PET-OMat-S (machine-learned potential) predicts that the (11-20) surface plane of NbScC2 (No. 166) (film thickness 6.4 Å) has a surface energy per unit area of 2.62 J/m².
GGA-PBEsol predicts that the (0 1 0) surface plane of Pt2HfCa (No. 38) (film thickness 5.1 Å) (remark: doubtful: it includes the strain energy of another functional's geometry) has a surface energy per unit area of 1.65 J/m².
PET-OMat-S (machine-learned potential) gives the (11-20) surface of Ta2AsP (P-6m2) (5.0 Å film) a surface energy per unit area of 1.84 J/m².
PET-MAD-S 1.6 (machine-learned potential) gives the (110) surface of fluorite-type PtGa2 (Fm-3m) (6.3 Å film) a surface energy per unit area of 1.11 J/m².
WC predicts that the (1 1 0) surface plane of AlGaNi2 (No. 225) (film thickness 6.1 Å) (remark: doubtful: it includes the strain energy of another functional's geometry) has a surface energy per unit area of 1.68 J/m².
MACE-MPA-0 (machine-learned potential) predicts that the (1 0 0) surface plane of Al2Lu2GeSi (No. 44) (film thickness 4.0 Å) has a surface energy per unit area of 0.96 J/m².
GGA-PBEsol gives the (11-20) surface of Hg3S2Te (P3m1) (8.8 Å film) (remark: doubtful: it includes the strain energy of another functional's geometry) a surface energy per unit area of 0.21 J/m².
PET-MAD-S 1.6 (machine-learned potential) gives the (1 1 0) surface plane of In2Sc3N5 (No. 139) (film thickness 9.1 Å) a surface energy per unit area of 1.17 J/m².
GGA-PBE predicts that the (1 1 1) surface plane of Cu3Au-type Pt3Ti (film thickness 6.8 Å) (remark: doubtful: it includes the strain energy of another functional's geometry) has a surface energy per unit area of 1.72 J/m².
optB86b-vdW predicts that the (1 0 0) surface plane of MoWGe2Si2 (No. 12) (film thickness 12.0 Å) (remark: doubtful: it includes the strain energy of another functional's geometry) has a surface energy per unit area of 2.13 J/m².
r²SCAN gives the (11-20) surface plane of HgCdTe2 (No. 156) (film thickness 6.9 Å) a surface energy per unit area of 0.19 J/m².
MACE-MPA-0 (machine-learned potential) gives the (1 1 0) surface plane of rutile SnO2 (No. 136) (film thickness 10.1 Å) a surface energy per unit area of 1.12 J/m².
GGA-PBE gives the (0 0 1) surface plane of wolframite TaInO4 (film thickness 7.8 Å) a surface energy per unit area of 1.27 J/m².
r²SCAN gives the (1 1 0) surface plane of Ge2N2O (No. 36) (film thickness 9.8 Å) a surface energy per unit area of 1.51 J/m².
GGA-PBEsol gives the (0 1 0) surface plane of GaIn2PAs2 (No. 8) (film thickness 8.3 Å) a surface energy per unit area of 0.61 J/m².
DFT-LDA predicts that the (11-20) surface plane of CSi2 (No. 156) (film thickness 4.8 Å) (remark: doubtful: it includes the strain energy of another functional's geometry) has a surface energy per unit area of 1.83 J/m².